Simulation summary

GGA-PBEsol predicts that BaSrCa2Ti4O12 (space group I4/mmm) has an effective mass of electrons of 0.55 mₑ.

PBE+D3(BJ) predicts that a free-standing 2D crystal of PtS2 (space group P-3m1) (2-layer-thick film) has an effective mass of electrons of 0.36 mₑ.

non-SCC DFTB+LJ (tight binding) predicts that rhombohedral BN has an effective mass of electrons of 0.79 mₑ.

GGA-PBEsol gives a free-standing 2D crystal of Al8Te4Se3S an effective mass of electrons of 0.45 mₑ.

WC predicts that CaH2GeO4 (space group I-42d) has an effective mass of electrons of 0.43 mₑ.

PBE+D3(BJ) gives a sheet of CdCl2 (space group R-3m) (4 layers) an effective mass of electrons of 0.38 mₑ.

r²SCAN predicts that H4SnN2F2 (space group C2/m) has an effective mass of electrons of 0.41 mₑ.

GGA-PBE gives Na7LiSe4 (space group P-43m) an effective mass of electrons of 0.24 mₑ.

GLLB-SC predicts that a free-standing 2D crystal of GeO (space group P4/nmm) (1L nanosheet) has an effective mass of electrons of 0.45 mₑ.

PBE+U gives Na6CuAgO4 (space group R-3) an effective mass of electrons of 0.68 mₑ.

GGA-PBE predicts that a free-standing 2D crystal of PtSTe has an effective mass of electrons of 1.03 mₑ.

AM05 gives HfSnS4 (space group Pc) (remark: doubtful: the gap is so narrow that the bands may be inverted) an effective mass of electrons of 0.50 mₑ.

r²SCAN predicts that Ba2SnPbZr4O12 (space group Amm2) (remark: doubtful) has an effective mass of electrons of 1.11 mₑ.

GGA-PBEsol predicts that GaIn2B5N8 (space group Pm) has an effective mass of electrons of 0.48 mₑ.

SCAN gives B4Al4P6SbAs (space group Imm2) (remark: doubtful: the gap is so narrow that the bands may be inverted) an effective mass of electrons of 0.51 mₑ.

GLLB-SC gives a sheet of ScHO2 (space group Cmc21) (1 layer) an effective mass of electrons of 1.57 mₑ.

LDA predicts that a free-standing 2D crystal of Ge2SSe (space group P2_1/m) (2-layer-thick film) (remark: doubtful) has an effective mass of electrons of 0.16 mₑ.

GGA-PBEsol predicts that Ba2SrCl6 (space group P-62m) has an effective mass of electrons of 0.57 mₑ.

r²SCAN+D3(BJ) gives Ga2SeS (space group P3m1) an effective mass of electrons of 0.55 mₑ.

LDA gives Ba2HfZrSO5 (space group Imma) an effective mass of electrons of 0.50 mₑ.

GGA-PBEsol predicts that MgZnSi2O6 (space group R3) has an effective mass of electrons of 0.36 mₑ.

LDA gives orthorhombic GeS (space group Pnma) an effective mass of electrons of 0.25 mₑ.

GGA-PBEsol predicts that InGaAl2O6 (space group R3) has an effective mass of electrons of 0.31 mₑ.

r²SCAN+D3(BJ) gives a sheet of ZrNCl (space group R-3m) (1 layer) an effective mass of electrons of 0.54 mₑ.

RPBE predicts that Sr2CdSi2O7 (space group P-42_1m) has an effective mass of electrons of 0.47 mₑ.

LDA gives CdAlCrS4 (space group Imma) an effective mass of electrons of 0.38 mₑ.

RPBE gives Mg2HgZnTe4 (space group R3m) an effective mass of electrons of 0.10 mₑ.

RPBE gives Sr2TiHfO6 (space group I4/m) (remark: doubtful) an effective mass of electrons of 0.84 mₑ.

LDA gives 2H-PbI2 an effective mass of electrons of 0.28 mₑ.

LDA gives a free-standing 2D crystal of 1T-SnSe2 (space group P-3m1) (5-layer-thick film) an effective mass of electrons of 0.31 mₑ.

TASK gives Sc2AsPO8 (space group I-4m2) an effective mass of electrons of 0.85 mₑ.

GGA-PBE gives Mg4SnGeSi2N8 (space group P1) an effective mass of electrons of 0.29 mₑ.